{"compound": "ordered LuTa0.5Nb0.5O4", "space_group": "No. 3", "system": "neutral antisite tantalum on the lutetium sublattice (site 1 of 2), 24-atom cell, chemical potentials of the pure elements", "method": "LAK", "remark": "doubtful: it includes the strain energy of another functional's geometry", "E_f [eV]": 5.2}
{"compound": "ordered Mg0.25Cd0.25Zn0.5O", "space_group": "No. 156", "system": "neutral vacant oxygen site (next to 1 Mg and 3 Zn), 32-atom cell, chemical potentials of the pure elements", "method": "DFT (PBEsol)", "E_f [eV]": 4.5}